When RbAl6Si2F27 (P63/mmc) is calculated with r2SCAN meta-GGA, the net spin moment is 0.00 μ_B/atom.